First-principles data

crystal  space group  case  method  remark  result  lab value
MgLaCuP2  P3m1, no. 156  -  PBEsol+D3(BJ)  -  volume per atom 19.4 A^3/atom  -
Sc2PbSnO6  R3  +3% biaxial strain in the (0001) plane  DD-r²SCANH  -  theoretical VBM–CBM gap 4.01 eV  -
Ca2Mg3Pd2  C2/m  -1% biaxial strain in the (001) plane  r2SCAN  -  volume per atom 22.6 A^3/atom  -
Ga4Sn2TeS  I-4, no. 82  -  MN15  -  theoretical E_g (direct) 1.742 eV  -
chalcopyrite CuBS2  -  +1% [110] uniaxial strain  vdW-DF  -  volume per atom 15.4 A^3/atom  -
antifluorite Rb2S  Fm-3m, no. 225  -  mBEEF  -  theoretical E_g (direct) 2.907 eV  -
CsCl-type CsI  Pm-3m, no. 221  -  HSE06  -  theoretical VBM–CBM gap 4.77 eV  band gap = 6.3 eV (B2 (CsCl-type))
PbSn4SeTe4  I4mm, no. 107  (100) biaxial strain, ε = +2%  r²SCANh  -  volume per atom 33.2 A^3/atom  -
Sn2Pb3Se2Te3  R3m, no. 160  -0.8% [1-100] uniaxial strain  PBEsol  -  E(ε) − E(0) 0.330 meV atom⁻¹; axial stress under uniaxial loading (tensile positive) -0.430 GPa  -
ZrTiFe2  P4/mmm  -  PBEsol  -  N(E) within ~0.2 eV of E_F 0.457 states/eV per atom; polycrystalline shear modulus in the Voigt-Reuss-Hill approximation 74.80 GPa; polycrystalline Young's modulus (Hill) 198.2 GPa; elastic constant C11 339.9 GPa; elastic constant C12 101.5 GPa; elastic constant C13 116.5 GPa  -
InGaAs2  Pmc2_1, no. 26  -  r2SCAN  without LO-TO splitting  highest optical phonon frequency at Γ 254 cm⁻¹  -
InGa3Al2P6  Pmm2, no. 25  -  PBEsol  -  volume per atom 21.0 A^3/atom  -
SrCaSi  F-43m, no. 216  -  RPA@r²SCAN  -  formation energy -0.45 eV/atom  -
ScIr2Al3  P6/mmm  on the lattice of YIr2Al3  r2SCAN  -  mean NN distance 2.652 Å; avg. NN distance at the Sc site (18 neighbors) 3.288 Å  -
Si2Te  Cmcm, no. 63  at 2 GPa  vdW-DF-C09  without LO-TO splitting  highest optical phonon frequency at Γ 507 cm⁻¹  -
B4Se4Cl3F  Amm2, no. 38  -  LDA  -  m_h* (harmonic average over directions) 0.656 m0; mixing energy relative to BSeF and BSeCl in the Amm2 structure -2.162 meV atom⁻¹  -